Sc₄ZnMnSe₈ (F4̄3m, #216)
functional: PBEsol+U
calculated band gap: 0.27 eV